Simulation summary

Q: What does r2SCAN ΔSCF give for a H–Cl defect pair (H_i–Cl_O) in alpha-Al2O3 (charge 0, atom: Cl with 4 Al at 2.14 to 2.38 Å and 7 O at 2.64 to 2.76 Å, part of the defect) (remark: such values missed their lab check, which had only other elements)?
A: The Cl 2p core-level binding energy shift relative to substitutional Cl on the O site in charge state +1 is -0.55 eV, the initial-state contribution to the Cl 2p core-level shift relative to substitutional Cl on the O site in charge state +1 is -0.52 eV and the final-state component of the Cl 2p CLS (vs. Cl_O with q = +1) is -0.03 eV.

Q: What does PBEsol ΔSCF on r2SCAN geometries give for C on Si's site next to interstitial Cl in diamond cubic Si (Fd-3m) (charge +1, atom: Cl with 3 Si at 2.13 to 2.76 Å, part of the defect) (remark: such values missed their lab check, which had only other elements; one k-point can split like atoms by about 0.3 eV)?
A: The Cl 2p binding energy minus that of interstitial chlorine in charge state +1 is 0.07 eV.